{"formula": "HfNb2Si2", "case": "(100) film, about 10 Å thick (on the ordered crystal's own axes)", "xc": "vdW-DF-cx", "workfunction [eV]": 3.9}
{"formula": "Ta2V2GeSi", "sg": "P4mm", "case": "Ge-site Sb (Sb(Ge)), 1 in 4", "xc": "HISS", "electronic DOS in a window of about ±0.4 eV centered on the Fermi energy [states/eV per atom]": 0.403}